At the GGA-PBEsol level, YScCTe (P63mc) shows a density of states within about 0.2 eV of the Fermi energy of 0.272 states/eV per atom.
At the GGA-PBEsol level, B<sub>5</sub>N<sub>4</sub>P (I-4) shows a polycrystalline transverse sound velocity of 9.295 km s⁻¹ and a Θ<sub>D</sub> (elastic) of 1593 K.
At the r²SCAN level, the Ba<sub>3</sub>RuN<sub>3</sub> (0001) surface (P6<sub>3</sub>/m) (d<sub>slab</sub> = 5.5 Å) shows a vacuum work function of 2.2 eV.
At the GGA-PBEsol level, the Cs<sub>2</sub>NpBr<sub>6</sub> (111) surface (Fm-3m) (d<sub>slab</sub> = 19.0 Å) (remark: doubtful) shows a vacuum work function of 4.7 eV.
According to Stillinger-Weber (force field), Cd<sub>2</sub>ZnS<sub>2</sub>Te (P3m1) has an elastic stiffness c44 of 29.49 GPa, a Hill-averaged Poisson ratio of 0.293, an isotropic aggregate V<sub>P</sub> of 4.647 km s⁻¹, a polycrystalline transverse sound velocity of 2.514 km s⁻¹ and a Θ<sub>D</sub> (elastic) of 282.9 K.
At the HSE level, YInV<sub>2</sub>O<sub>8</sub> (I-4m2) shows a calculated largest E<sub>g</sub> near the Fermi energy of 4.186 eV and a calculated HOMO-LUMO energy gap ΔE<sub>HL</sub> of 4.186 eV.
At the SOGGA level, the (0001) surface of MgNi3 (P63/mmc) (8.2 Å film) shows a vacuum work function of 4.4 eV.
At the GGA-PBEsol level, the CoCu<sub>3</sub>Al<sub>5</sub> (100) surface (I-4m2) (d<sub>slab</sub> = 4.0 Å) shows a total magnetic moment per atom of 0.0 μB per atom.
According to r²SCAN, a neutral vacancy on the Cu sublattice (V<sub>Cu</sub>) in CuIn<sub>2</sub>Se<sub>3</sub>Cl (P1) (35-site supercell) has an average outward movement of the atoms coordinating the defect site of -0.104 Å and a maximum atomic displacement in the host lattice of 0.187 Å.
At the PET-OMat-S (machine-learned potential) level, Zr<sub>5</sub>Ta<sub>3</sub>Rh (Imm2) shows a compression modulus of 115 GPa.
At the GGA-PBEsol level, IrCo (R-3m) shows a volume of 13 Å³/atom.
According to PBEsol+D3(BJ), an As-on-Te substitution (As<sub>Te</sub>) in ordered KNaSe<sub>0.5</sub>Te<sub>0.5</sub> (P4mm) (1 out of 8) has a net spin magnetic moment per cell of 0.999 Bohr magnetons and a largest on-site spin moment of 0.295 Bohr magnetons.
According to LDA, the neutral O interstitial (O<sub>i</sub>) in ordered In<sub>0.6</sub>Ga<sub>0.4</sub>Sb (Cm) (30-atom cell, μ<sub>i</sub> = μ<sub>i</sub>(pure element)) (remark: doubtful: it includes the strain energy of another functional's geometry) has a formation energy E<sub>f</sub> of -1.7 eV.
According to GGA-PBEsol, the La<sub>2</sub>SnSe<sub>5</sub> (100) surface (Pbam) (d<sub>slab</sub> = 12.1 Å) has a surface energy γ of 0.4 J m-2.
At the LDA level, the MgPd<sub>2</sub> (001) surface (Pnma) (d<sub>slab</sub> = 12.2 Å) (remark: doubtful) shows a density of states within about 0.2 eV of the Fermi energy of 0.487 states/eV per atom.
According to r²SCAN, Zr<sub>10</sub>Ga<sub>3</sub>Bi<sub>3</sub> (P-62m) has a density of states within about 0.4 eV of the Fermi energy of 0.585 states/eV per atom.
According to RS-DDH, a neutral vacancy on the Cd sublattice (V<sub>Cd</sub>) in ordered Mg<sub>0.5</sub>Cd<sub>0.25</sub>Zn<sub>0.25</sub>Se (P3m1) (32-site supercell) (remark: doubtful: the moment doesn't fit the electron count, so bands are partly filled on this k-mesh) has a calculated largest E<sub>g</sub> near the Fermi energy of 1.897 eV, a calculated HOMO-LUMO energy gap ΔE<sub>HL</sub> of 0.000 eV, a net spin magnetic moment per cell of 1 Bohr magnetons and a largest on-site spin moment of 0.209 Bohr magnetons.
At the PBEsol+D3(BJ) level, an I-on-S substitution (I<sub>S</sub>) (site 1 of 4) in AsTeS<sub>2</sub> (P1) (x_I = 6.25%) shows a calculated largest E<sub>g</sub> near the Fermi energy of 0.456 eV and a calculated HOMO-LUMO energy gap ΔE<sub>HL</sub> of 0.000 eV.
At the GGA-PBEsol level, LaRuIn (P-62m) shows a calculated energy band gap of 0.0 eV.
According to r²SCAN, IrPtNi2Si4 (Pm) has an E<sub>f</sub> of -0.6 eV per atom.
According to HSE, the (010) surface of HfTi2VO8 (Immm) (9.8 Å film) has a largest on-site spin moment of 1.604 Bohr magnetons.
At the HSE level, a Ti-on-Al substitution (Ti<sub>Al</sub>) (site 2 of 2) in monocalcium aluminate (P2<sub>1</sub>/m) (1 out of 16) shows a lattice parameter along the a axis of 5.573 Å, a unit cell dimension b of 3.792 Å, a c-axis lattice parameter of 7.049 Å, an avg. dopant–NN distance (6 neighbors) of 1.994 Å and a volume change per atom of 1.277 %.
At the EV93 level, InBiO<sub>4</sub> (Cmmm) shows a calculated largest E<sub>g</sub> near the Fermi energy of 1.456 eV.
At the HSE level, ordered In<sub>0.4</sub>Ga<sub>0.6</sub>As<sub>0.6</sub>Sb<sub>0.4</sub> (Imm2) shows a calculated lowest direct bandgap of 0.206 eV.